{"formula": "IrSi thermal ALD (IrH(PF3)4 → SiCl4 → H2 pulse sequence) on IrSi(011) (Si-terminated, b < a < c)", "case": "doses: 10 Pa for 2 s then 100 Pa for 10 s then 100 Pa for 10 s, with 5 s purges", "xc": "a mean-field microkinetic model on RPBE//rev-vdW-DF2 (worse than guessing on published processes)", "remark": "this model missed its lab check; growth from the precursor alone may be false; some by-products' volatility is assumed; saturation is unsure, as dense layers rebuild the surface; no growth of IrSi; that may be false, as this functional puts deposition too far uphill", "net Ir growth per cycle (100 °C) [atoms/nm²]": 0.00, "net Si growth per cycle (100 °C) [atoms/nm²]": 0.00, "net Ir growth per cycle (200 °C) [atoms/nm²]": 0.00, "net Si growth per cycle (200 °C) [atoms/nm²]": 0.00, "net Ir growth per cycle (300 °C) [atoms/nm²]": 0.00, "net Si growth per cycle (300 °C) [atoms/nm²]": 0.00}
{"formula": "gas-phase reaction Ti(NEt2)(OMe)3 → Ti(NEt2)(OMe)2 + OMe", "xc": "ωB97M(2)//PBE0-D3(BJ)", "remark": "not checked against measurements", "bond dissociation enthalpy at 298 K [kJ/mol]": 402.9}
{"formula": "substitutional Sn on the In site in freestanding InSe monolayer", "xc": "r²SCAN+rVV10", "remark": "not checked against measurements", "formation energy when neutral (from α-Sn and solid In) [eV]": 1.47}
{"formula": "single Sn atom on freestanding 1T-PtSe2 monolayer with one Se vacancy in the top Se layer", "xc": "r²SCAN+rVV10", "remark": "not checked against measurements; from below, a trap on the path costs more to leave; leaving the opening costs more", "barrier to pass through the sheet from where it lands (from above) [eV]": 1.79, "barrier to pass through the sheet from where it lands (from below) [eV]": 0.74}
{"formula": "amorphous InGaZnO4 of low density (5.24 g/cm³)", "case": "In atom (with a share of the trapped electrons; neighbours O at 2.14, 2.18, 2.22 and 2.47 Å; nearest metal In at 2.93 Å; 1.75 Å from the defect) at an O vacancy (charge 0; the missing O was bonded to 2 In and 1 Zn; nearest metals In at 1.6 Å, In at 1.7 Å, Zn at 2.2 Å, Ga at 3.2 Å and Zn at 3.3 Å)", "xc": "LAK ΔSCF on r²SCAN geometries", "remark": "not checked against measurements; a learned potential made the glass", "core-level In 3d binding-energy shift (relative to its element's mean in the defect-free film) [eV]": -0.27}
{"formula": "tungsten silicide WSi2", "sg": "I4/mmm", "case": "unsupported 1.95-nm-thick nanosheet with (001) faces, made, 15-atomic-layer slab, both surfaces Si-terminated, unrelaxed spacing of 1.29 Å to the subsurface W layer, T = 300 K, transport along [010]", "xc": "PBEsol on rescaled r²SCAN geometries", "remark": "not checked against measurements", "ballistic conductance per width (Fermi level shifted by -0.2 eV) [G₀/nm]": 9.70, "ballistic conductance per width (Fermi level shifted by -0.1 eV) [G₀/nm]": 7.81, "ballistic conductance per width (Fermi level shifted by +0.1 eV) [G₀/nm]": 7.54, "ballistic conductance per width (Fermi level shifted by +0.2 eV) [G₀/nm]": 9.98}
{"formula": "EtOH adsorbed on bare α-MoO3(010)", "case": "undissociated, 0.77 molecules/nm²", "xc": "HSE06-D3//r²SCAN+rVV10", "adsorption energy (negative if bound) [eV]": -0.32}
{"formula": "clean TiN (100) facet", "case": "reaction Mo(PhEt)2 → C16H19Mo* + H* (by C-H scission, on the surface's metal atoms; Mo(PhEt)2 = bis(ethylbenzene)molybdenum) at a full inhibitor layer of pyridine (bound by pyridine → C5H4N* + ½ H2; 4.5 per nm²), less one molecule per cell,, 10 Pa gas pressure, 1.78 nm² cell", "xc": "transition-state theory on r²SCAN+rVV10", "remark": "not checked against measurements; an unconfirmed saddle; other bonds change too; with estimated vibrations", "log10 of the reverse rate constant in s⁻¹ (250 °C)": -1.9}
{"formula": "amorphous SiO2 surface with an OH density of 4.1 nm⁻²", "case": "etch step (*O)3SiF + HF(g) → (*O)2SiF2 + *OH (HF breaking the Si-O back bond), initial first coordination shell of one Si: F at 1.58 Å and O at 1.60, 1.61, 1.63 Å, in-plane cell area 1.45 nm²", "xc": "r²SCAN+rVV10", "remark": "one patch of a glass that a learned potential made; one site of one small amorphous model; the reference surface relaxed to a lower form; the surface is metastable, as it has a lower form", "Bader charge of the reacting O atom at the transition state [e]": -1.59, "Bader charge of the reacting Si atom at the transition state [e]": 3.36, "Bader charge of the reacting F atom at the transition state [e]": -0.79, "Bader charge of the reacting H atom at the transition state [e]": 0.69}
{"formula": "amorphous In-Zn oxide (In:Zn = 1:3)", "case": "Zn atom (bonded to 4 O at 1.90 to 2.18 Å), defect-free, quenched sample 3", "xc": "HSE06 on r²SCAN geometries", "remark": "such values missed their lab check; a learned potential made the glass", "quadrupole coupling C_Q of ⁶⁷Zn [MHz]": 28.3}
{"formula": "Ga in place of one Pd atom in the top plane of the Pd(111) surface", "xc": "rev-vdW-DF2", "remark": "this method missed its lab check on pure metals", "substitution energy (Ga taken from gaseous GaH3 minus 3/2 H2, Pd returned to solid Pd) [eV]": -3.72, "segregation energy (from the like site 4.5 Å deep, negative if this site is favored) [eV]": -0.14}
{"formula": "single Mo adatom on the Mo_0.75Cu_0.25 surface alloy on Mo(110) (alloyed in the top layer only)", "xc": "transition-state theory on r²SCAN+rVV10", "remark": "not checked against measurements; the added element's arrangement is assumed; the prefactor is assumed, and may be tenfold off", "rate per path of exchange with a surface atom (25 °C) [s⁻¹]": 1.6e-07, "rate per path of exchange with a surface atom (100 °C) [s⁻¹]": 0.0011, "rate per path of exchange with a surface atom (250 °C) [s⁻¹]": 26, "rate per path of exchange with a surface atom (400 °C) [s⁻¹]": 6900}
{"formula": "tetragonal (P42/nmc) Hf0.5Zr0.5O2 with Si on 6.25% of the cation sites", "case": "clamped to the polar phase's (111) plane at -2% biaxial strain, in its own lowest orientation, one quasi-random Hf15Zr15Si2O64 cell", "xc": "r²SCAN+rVV10", "remark": "this method missed its lab check; the tetragonal cell is distorted, and is tetragonal only on average", "energy relative to the polar Pca21 film [meV per formula unit]": -63.2}
{"formula": "solid In2(C2H7N2)2(Me)4 (C2H7N2 has SMILES CN(C)[NH-])", "case": "molecular solid, space group P-1, 1 formula unit in the primitive cell, assumed isostructural with the gallium analog", "xc": "PBE0-D4//rev-vdW-DF2", "remark": "the same calculation in rev-vdW-DF2 missed its lab check on differences between like compounds; melting and decomposition are ignored; this method overstates metal-organics' vapor pressures, on average over tenfold; the real compound may be bridged, and far less volatile", "log10 of the vapor pressure in Pa (0 °C)": 0.5, "log10 of the vapor pressure in Pa (25 °C)": 1.9, "log10 of the vapor pressure in Pa (50 °C)": 3.1, "log10 of the vapor pressure in Pa (100 °C)": 5.0, "sublimation temperature at a vapor pressure of 1 Torr [K]": 302}
{"formula": "gaseous SiF(OH)", "case": "name: fluoro(hydroxo)silicon", "xc": "PBE0-D3(BJ)//ωB97X-D3(BJ)", "remark": "not checked against measurements; more diffuse functions might bind the anion more; the ion is at best metastable", "adiabatic electron affinity [eV]": 0.08, "anion vertical detachment energy [eV]": 0.32}
{"formula": "gas-phase reaction TiMe(NMe2)3 → Ti(NMe2)3 + Me", "xc": "a collision-limit estimate on CCSD(T)//PBE0-D3(BJ)", "remark": "not checked against measurements", "log10 of an upper bound on the high-pressure rate constant in s⁻¹ (200 °C)": -13.0, "log10 of an upper bound on the high-pressure rate constant in s⁻¹ (300 °C)": -7.6, "log10 of an upper bound on the high-pressure rate constant in s⁻¹ (400 °C)": -3.8}
{"formula": "zinc-blende GaAs", "sg": "F-43m", "case": "Rh replacing Ga", "xc": "r2SCAN meta-GGA", "Bader charge of the Rh atom (defect charge +1) [e]": -0.05, "Bader charge of the Rh atom (defect charge 0) [e]": -0.10, "Bader charge of the Rh atom (defect charge -1) [e]": -0.15}
{"formula": "Re", "sg": "P63/mmc", "case": "γ-line for a rigid shift of 1/3[1-100] on the (0001) plane", "xc": "PBEsol on r²SCAN geometries", "remark": "not checked against measurements", "unstable stacking fault energy (relaxed only along the normal) [mJ/m²]": 741, "fault energy after the whole slip (relaxed only along the normal) [mJ/m²]": 220}
{"formula": "ferroelectric LiTaO3", "sg": "R3c", "case": "F replacing O, under the most favourable growth conditions for the dopant, Δμ_F = -4.59 eV and Δμ_O = -4.2 eV relative to the elemental phases", "xc": "r²SCAN with HSE06 band edges", "remark": "not checked against measurements", "formation energy with Fermi level at valence band top (charge +1) [eV]": -3.82, "formation energy with Fermi level in mid gap [eV]": -1.10}
{"formula": "missing O atom with H added, near the boundary of amorphous Al2O3 on amorphous InGaZnO4", "case": "at a depth of 5.1 Å in amorphous Al2O3 from interface 1", "xc": "HSE06 hybrid DFT", "remark": "one site in one model; a nearby site is lower; a lower state of another sort isn't counted; a lower structure may be missing; the passivant doesn't stay bonded at the defect; not checked against measurements", "binding energy (positive if bound) relative to a free H atom (Fermi level at the VBM of amorphous InGaZnO4) [eV]": 5.75, "binding energy (positive if bound) relative to a free H atom (Fermi level at mid-gap of amorphous InGaZnO4) [eV]": 4.44, "binding energy (positive if bound) relative to a free H atom (Fermi level at the CBM of amorphous InGaZnO4) [eV]": 3.13}
{"formula": "Ni at the Σ11 (113) symmetric tilt boundary about [1-10] in fcc Cu", "case": "substitutional at Cu site, 3.14 solute atoms/nm²", "xc": "LAK + Landauer transport", "remark": "the same calculation in r2SCAN missed its lab check on pure metals' clean boundaries; the solute hardly binds there; the solute's site lies off the boundary plane; may not be converged", "specific resistance added to the clean boundary's [fΩ m²]": 0.0519, "specific resistance [fΩ m²]": 0.119, "mean electron reflection probability [%]": 11.9, "Landauer conductance per area [×10¹⁵ S/m²]": 0.9976}
{"formula": "H3PO4-promoted Si–N hydrolysis of the silicon nitride model cluster Si(NHSiH3)2(OH)-NHSiH3 in water", "case": "3 extra explicit H2O, [etchant] = 1 M, associative pathway", "xc": "ωB97M-V/C-PCM//B3LYP-D4", "remark": "this method missed its lab check", "Gibbs energy of the third intermediate relative to the separated reactants (adduct, 25 °C) [kJ/mol]": 38.2, "Gibbs energy of the fourth transition state relative to the separated reactants (2 H transfers, 25 °C) [kJ/mol]": 41.5, "Gibbs energy of the fourth intermediate relative to the separated reactants (adduct, 25 °C) [kJ/mol]": 21.5, "Gibbs energy of the fifth intermediate relative to the separated reactants (adduct, 25 °C) [kJ/mol]": 15.7, "Gibbs energy of the sixth transition state relative to the separated reactants (Si-N breaks, 25 °C) [kJ/mol]": 30.6, "Gibbs energy of the product complex relative to the separated reactants (25 °C) [kJ/mol]": -14.0}
{"formula": "reaction Ru(tmm)(CO)3* + O* → Ru(CH2C(CH)CH2)(CO)3* + OH* on Ru(0001)", "case": "tmm: trimethylenemethane", "xc": "r²SCAN+rVV10//rev-vdW-DF2", "remark": "this method puts whole depositions too far uphill; a ligand is bound by another atom than usual", "reaction energy (each species adsorbed separately) [eV]": -0.20}
{"formula": "aqueous-phase attack of the H2PO4⁻ ion that cleaves the Si–N bond of SiF3-N(SiH3)2 (a cluster representing silicon nitride)", "case": "3 extra explicit H2O, [etchant] = 1 M, associative pathway", "xc": "PBE0-D3(BJ)/SMD//B3LYP-D4", "remark": "this method missed its lab check; another path, with a much lower barrier, may be taken instead; ωB97M-V's Si-N barriers are far below those from measured etch rates", "Gibbs energy barrier at 25 °C (largest rise from the reactants or any minimum reached first) [kJ/mol]": 40.5, "log10 of the Eyring rate per bond in s⁻¹ (25 °C, 1 mol/L of etchant)": 5.7}
{"formula": "gas-phase ion-pair dissociation e⁻ + In(O)H → InH⁺ + O⁻ + e⁻", "xc": "PBE0-D3(BJ)//ωB97X-D3(BJ)", "remark": "not checked against measurements", "thermochemical threshold energy at 0 K [eV]": 9.80}
{"formula": "the gas-phase ion-pair formation e⁻ + WCp(CO)2 → W(CO)2⁺ + Cp⁻ + e⁻", "xc": "r²SCAN-D4//ωB97X-D3(BJ)", "remark": "not checked against measurements; a ground state's spin is unsure", "thermochemical threshold energy at 0 K [eV]": 10.45}
{"formula": "step c-[CH(O)CHCH2CH2CHCH](ad) → chd(ad) + O(ad) on the (111) facet of Ir", "case": "chd: 1,3-cyclohexadiene", "xc": "rev-vdW-DF2", "remark": "this method missed its lab check", "activation barrier from the adsorbed reactant [eV]": 1.02}
{"formula": "Ti(N(CH3)2)Cl adsorbed on Si-terminated C49-TiSi2(021) (axes a < c < b)", "xc": "rev-vdW-DF2", "net Bader charge on the adsorbate [e]": 0.03, "work function change on adsorption (one adsorbate per 1.36 nm²) [eV]": -0.30, "highest harmonic wavenumber of the adsorbate [cm-1]": 3013}
{"formula": "a-Si:H (10% H, H12Si108 cell)", "case": "reaction Si-Si + NH3 → Si-NH2 + H-Si of one molecule with one Si-Si bond, at one 2.36 Å bond picked as typical, with the attacked Si bonded to 4 Si, and the leaving Si to 4 Si at angles of 88°, 102° and 111° to the bond, in the product", "xc": "r²SCAN+rVV10", "remark": "a learned potential made the glass; other bonds change too; the search may have missed a lower form", "distance from the attacked Si to the leaving Si [Å]": 3.34, "distance from the attacked Si to the molecule's N [Å]": 1.93, "distance from the molecule's N to the transferred H [Å]": 2.49, "distance from the leaving Si to the transferred H [Å]": 1.55}
{"formula": "4H-SiC", "case": "complex of a Si monovacancy and the F interstitial, 4H polytype, charge -2, spin 1/2, on the quasi-cubic site of Si, about Cs symmetry, nucleus: C with 3 Si at 1.82 to 1.83 Å, with the most spin", "xc": "HSE06 hybrid DFT", "principal ¹³C hyperfine value (smallest in size) [MHz]": 33.8, "principal ¹³C hyperfine value (middle in size) [MHz]": 33.9, "principal ¹³C hyperfine value (largest in size) [MHz]": 217, "core-polarization part of the isotropic ¹³C hyperfine coupling [MHz]": -70.6}
{"formula": "amorphous In-Zn oxide (In:Zn = 2:1)", "case": "O atom (bonded to 2 In and 2 Zn; 3.69 Å from the defect) at an O vacancy (charge +2; the missing O was bonded to 3 In and 1 Zn; nearest metals Zn at 1.9 Å, In at 2.1 Å, In at 2.4 Å, In at 2.9 Å and In at 3.3 Å)", "xc": "r2SCAN meta-GGA", "remark": "such values missed their lab check; a learned potential made the glass; includes a lasting rearrangement of the glass", "quadrupole coupling C_Q of ¹⁷O [MHz]": 1.73, "field-gradient asymmetry η": 0.79}
{"formula": "intermetallic YNiAl4", "sg": "Cmcm", "case": "r2SCAN-relaxed structure, a < c < b", "xc": "LAK", "ballistic conductance per area (across the (001) plane) [×10¹⁵ S/m²]": 0.498, "ballistic conductance per area (across the (100) plane) [×10¹⁵ S/m²]": 0.539, "ballistic conductance per area (across the (010) plane) [×10¹⁵ S/m²]": 0.303, "ballistic conductance per area (across the (110) plane) [×10¹⁵ S/m²]": 0.526, "ballistic conductance per area (across the (101) plane) [×10¹⁵ S/m²]": 0.533, "ballistic conductance per area (across the (011) plane) [×10¹⁵ S/m²]": 0.467}